Simulation summary

At the r2SCAN meta-GGA level, monoclinic S1 Se1 Te4 Zn6 [#8] shows a hole mass (harmonic mean over directions) of 0.305 m_e. At the DFT (PBEsol) level, Ga4B3As7 [R3] shows a hole mass (harmonic mean over directions) of 0.183 m_e. At the DFT (PBEsol) level, rhombohedral C7 Si5 Ti2 [#160] (-2.25% biaxial strain in the (0001) plane) shows a hole mass (harmonic mean over directions) of 0.856 m_e, an energy relative to the unstrained cell of 17.48 meV/atom and a mean in-plane stress, positive in tension of -11.62 GPa. At the LAK level, hexagonal La2O3 [P-3m1] (-1% uniaxial strain along [11-20]) (remark: doubtful) shows a hole mass (harmonic mean over directions) of 1.747 m_e. According to r2SCAN+rVV10, COS [R3m] has a hole mass (harmonic mean over directions) of 3.403 m_e. At the r2SCAN meta-GGA level, Pb3Ge5Se2Te6 [Cm] (-0.5% uniaxial strain along [100]) (remark: doubtful) shows a hole mass (harmonic mean over directions) of 0.282 m_e. According to DFT (PBEsol), tetragonal strontium silver fluoride SrAg2F8 [#97] has a hole mass (harmonic mean over directions) of 2.885 m_e and a median energy of the optical transitions of 4.863 eV. At the HSE06 hybrid DFT level, Na2SeS [P63mc] (-1.6% biaxial strain in the (10-10) plane) (remark: doubtful) shows a hole mass (harmonic mean over directions) of 0.852 m_e. At the r2SCAN meta-GGA level, cubic Ba1 Fe1 O6 Sc1 Sr1 [#216] (remark: doubtful) shows a hole mass (harmonic mean over directions) of 1.248 m_e. At the DFT (PBEsol) level, hexagonal Ag1 F2 H1 [#194] (+2.4% biaxial strain in the (0001) plane, other dimensions held) (remark: doubtful) shows a hole mass (harmonic mean over directions) of 5.191 m_e. At the r2SCAN meta-GGA level, trigonal Cd3 Mg1 Se3 Te1 [#156] shows a hole mass (harmonic mean over directions) of 0.328 m_e, a shear modulus (Hill average) of 15.06 GPa, a Young's modulus (Hill average) of 40.88 GPa, an elastic constant C11 of 68.89 GPa and an elastic constant C12 of 39.79 GPa. According to r2SCAN meta-GGA, monoclinic lead zirconium titanium oxide Pb3ZrTi2O9 [#6] (+1.6% uniaxial strain along [001]) (remark: doubtful) has a hole mass (harmonic mean over directions) of 0.577 m_e.